{"formula": "oxygen adatom on the Mo(321) surface precovered with 1.2 ethylbenzene per nm²", "case": "1.67 nm² cell, PhEt: ethylbenzene", "xc": "rev-vdW-DF2", "remark": "this method missed its lab check on clean surfaces", "formation energy (reference species: H2O(g), H2(g)) [eV]": -1.91}